Simulation summary

crystal	symmetry	theory	remark	result	expt.
monoclinic AcAlK2Se4	No. 10	DFT (PBEsol)	-	lowest optical phonon at the zone centre (negative if imaginary) 47.19 cm⁻¹	-
rock-salt CHf	No. 225	DFT (PBEsol)	-	formation energy -1.03 eV per atom	formation enthalpy = -208 kJ/mol (NaCl-type)
monoclinic Ba2H7Re	No. 8	r2SCAN meta-GGA	-	lowest optical phonon at the zone centre (negative if imaginary) 34.46 cm⁻¹; mean electronic relative permittivity 4.172; long-wavelength refractive index (mean over directions) 2.042	-
Mg4STe3	R3m	PET-OMAD-S (machine-learned potential)	without LO-TO splitting	highest zone-center phonon 353 cm⁻¹	-